First-principles data

formula; space group; theory; net magnetization [μ_B/atom]
CrAs3Se6S2; C2/m; vdW-DF2; 0.14